rutile-type silicon(IV) oxide by GLLB-SC → electron effective mass m* 0.45 mₑ; vs experiment: SiO2 (amorphous): electron mass = 0.5 m_e (film, tunnelling effective mass, thermally grown thin oxide, Fowler-Nordheim tunnelling)
Na4TeO5 (I4), +1% biaxial strain in the (110) plane by SCAN → electron effective mass m* 0.48 mₑ
CaAg2S2 (P-3m1) by r²SCAN+rVV10 → electron effective mass m* 0.20 mₑ
AgCuAl2S4 (I-42m), +0.5% biaxial strain in the (001) plane by DFT (PBEsol) → electron effective mass m* 0.21 mₑ
KAgH3 (I4/mmm) by vdW-DF2 → electron effective mass m* 0.26 mₑ
ullmannite-type IrBiSe, -0.8% uniaxial strain along [111] by GLLB-SC → electron effective mass m* 0.25 mₑ
C4H8N10O8 (P-1), at 3 GPa by DFT-LDA (remark: doubtful) → electron effective mass m* 4.07 mₑ
MgLi2SiTe4 (I-42m) by TASK → electron effective mass m* 0.50 mₑ
CH4N2O (Pnma) by PBEsol+D3(BJ) (remark: doubtful) → electron effective mass m* 1.35 mₑ
PbRuO3 (P21/m) by r²SCAN+D3(BJ) (remark: doubtful) → electron effective mass m* 2.91 mₑ
B6Bi (R-3m) by DFT (PBEsol) → electron effective mass m* 0.15 mₑ
MgIn2Se2Te2 (C2), -3.6% biaxial strain in the (001) plane, other dimensions held by DFT-LDA → electron effective mass m* 0.12 mₑ
Mg2CdBr6 (C2/m) by TASK → electron effective mass m* 0.71 mₑ
CaCd2S3 (C2/m) by r2SCAN meta-GGA → electron effective mass m* 0.43 mₑ
pyrite platinum dinitride by mTASK → electron effective mass m* 0.50 mₑ
Ag2Se (disilver selenide) (Cmcm), on the lattice of Ag2S by DFT (PBEsol) → electron effective mass m* 0.14 mₑ; vs experiment: unstrained Ag2Se (P212121): electron mass = 0.32 m_e